Calculated properties

We ran r2SCAN+rVV10 on the reaction P-O + NH3 → P-NH2 + H-O of one molecule with one P-O bond in borophosphosilicate glass with a 3:2:14 molar ratio of boron to phosphorus to silicon (model composition Si28B6P4O75) (at one 1.58 Å bond picked for a low transition state and for a low product, with the attacked P bonded to 4 O, and the leaving O to 1 P and 1 Si at an angle of 122° to the bond, with the molecule beside it, before it reacts) (remark: the glass is a bond-switching model; other bonds change too) and found that its QTAIM charge of the attacked P center is 3.74 e, its net atomic charge of the leaving O from Bader analysis is -1.59 e, its q_Bader(N of the molecule) is -1.34 e and its QTAIM charge of the transferred H atom is 0.49 e.
When the reaction P-O + H2 → P-H + H-O of one molecule with one P-O bond in P2O5-SiO2 glass with an atomic ratio Si:P of 8:1 (model composition Si32P4O74) (at one 1.55 Å bond picked for a low transition state, with the attacked P bonded to 4 O, and the leaving O to 1 P and 1 Si at an angle of 147° to the bond, in the product) is calculated with r2SCAN+rVV10 (remark: the glass is a bond-switching model), the QTAIM charge of the attacked P center is 3.48 e, the net atomic charge of the leaving O from Bader analysis is -1.46 e, the Bader charge of the molecule-derived attacking H is -0.45 e and the QTAIM charge of the transferred H atom is 0.66 e.